DFT results

AgTeO2(NO3) (#60) was studied in r2SCAN, where its calculated band gap equals 2.46 eV.